Q: What does RPBE on rescaled r2SCAN geometries give for B trapped at a vacancy of Si in CoSi in P213 (remark: not checked against measurements)?
A: The log10 of the vacancy concentration per host atom required to trap 50% of the B at 100 °C is -49.9, the log10 of the vacancy concentration per host atom required to trap 50% of the B at 400 °C is -28.3 and the log10 of the vacancy concentration per host atom required to trap 50% of the B at 800 °C is -18.2.

Q: What does r2SCAN+rVV10 on rescaled r2SCAN geometries give for boron trapped by the tantalum vacancy in Ta4N5 in I4/m (remark: not checked against measurements)?
A: The log10 of the vacancy concentration per host atom required to trap 50% of the B at 100 °C is -29.4, the log10 of the vacancy concentration per host atom required to trap 50% of the B at 400 °C is -16.5 and the log10 of the vacancy concentration per host atom required to trap 50% of the B at 800 °C is -10.5.

Task: estimate the r2SCAN+rVV10 on rescaled r2SCAN geometries result for boron trapped by the carbon vacancy in ZrC (zirconium carbide) in Fm-3m (remark: not checked against measurements).
Answer: log10 of the vacancy concentration per host atom required to trap 50% of the B at 100 °C -33.3, log10 of the vacancy concentration per host atom required to trap 50% of the B at 400 °C -18.3 and log10 of the vacancy concentration per host atom required to trap 50% of the B at 800 °C -11.3